DFT results

When Na2WF6 (sodium tungsten fluoride) (space group Immm) is calculated with SevenNet-l3i5 (machine-learned potential), the bulk modulus is 52 GPa. We ran PBEsol+DMFT on K2NiH4 (potassium nickel hydride) (space group I4/mmm) and found that its largest lasting moment of a d shell in the paramagnet is 0.011 μB and its largest instantaneous moment of a d shell is 0.864 μB. When CaAlNO (space group Pca21) is calculated with HSE12, the calculated band gap is 3.92 eV. We ran DFT-PBEsol on LiAg2TaSe4 (lithium silver tantalum selenide) (space group P-42m) and found that its elastic constant C13 is 4.37 GPa, its elastic constant C33 is 28.02 GPa, its elastic constant C44 is 3.34 GPa and its Poisson's ratio (Hill average) is 0.300.